Computed values

Formula & Symmetry & System & Functional & Remark & Result & lab value \\
\hline
Ga3PAs2 & P3m1 & - & GGA-PBEsol & - & shear modulus (Hill average) 46.34 GPa; Young's modulus (Hill average) 115.1 GPa; elastic constant C11 143.9 GPa; elastic constant C12 43.75 GPa; elastic constant C13 34.91 GPa & - \\
trigonal As3 Bi1 Ca3 P2 Zn6 & P31m, #157 & - & GGA-PBE & - & volume 21.8 Å³/atom & - \\
Sr2NbSnO6 & P4/mmm & - & GGA-PBE & doubtful: it includes the strain energy of another functional's geometry & formation energy -2.36 eV/atom & - \\
monoclinic Ge3 Ni4 Si1 & Pm, #6 & +1.5% uniaxial deformation along [100] & SevenNet-0 (machine-learned potential) & - & energy relative to the unstrained cell 0.451 meV/atom; uniaxial stress, positive in tension 0.712 GPa & - \\
monoclinic Al2 Ga1 N3 & Cm, #8 & - & GGA-PBE & - & lattice constant a 11.57 Å; lattice constant b 3.158 Å; lattice constant c 7.475 Å; density 4.168 g/cm³; mean distance to the nearest neighbour 1.911 Å; β of the conventional cell 104.9 ° & - \\
Cu2Cr2PAs & P4mm & +5.4% shear strain between [110] and [001] & PET-OMat-S (machine-learned potential) & - & energy relative to the unstrained cell 4.964 meV/atom; shear stress 2.187 GPa & - \\
rhombohedral Ge1 Hf1 N8 Si4 & R3m, #160 & (10-10) plane strained biaxially by -1% & PET-OMAD-S (machine-learned potential) & - & volume 9.3 Å³/atom & - \\
monoclinic Au1 Cd1 P3 & C2/m, #12 & (010) plane strained biaxially by -2% & GGA-PBEsol & - & volume 19.3 Å³/atom & - \\
tetragonal La1 Li1 O12 Sr2 Ti4 & I4/mmm, #139 & - & LDA & - & lattice constant a 5.435 Å; lattice constant c 15.37 Å; density 5.155 g/cm³; mean distance to the nearest neighbour 2.075 Å & - \\
39R-SiC & R3m, #160 & uniaxially strained by +2.25% along [0001], zero transverse strain & GGA-PBEsol & - & electron effective mass 0.49 m_e & unstrained SiC (α, wurtzite, P63mc): electron mass = 0.6 m_e \\
monoclinic Al1 Ga1 S6 Sc2 & Cm, #8 & - & r²SCAN & - & hole mass (harmonic mean over directions) 1.323 m_e & - \\
orthorhombic Ga1 Lu1 O3 & Imm2, #44 & - & RPBE & doubtful & hole mass (harmonic mean over directions) 1.408 m_e & - \\
rhombohedral Au5 Ga1 & R32, #155 & +2% biaxial strain parallel to (11-20), zero out-of-plane strain & GGA-PBEsol & - & density of states within about 0.2 eV of the Fermi level 0.333 states/eV per atom; mean in-plane stress, positive in tension 5.653 GPa & - \\
Lu3Ni11B4 & P6/mmm & - & GGA-PBE & - & magnetic moment 0.00 μB/atom & - \\
trigonal Al2 As3 Ga1 & P3m1, #156 & - & GW (G₀W₀@PBE) & - & computed smallest direct gap 1.682 eV & - \\
tetragonal O6 Sr2 Ti1 Zr1 & I4/m, #87 & - & GGA-PBE & - & volume 13.3 Å³/atom & - \\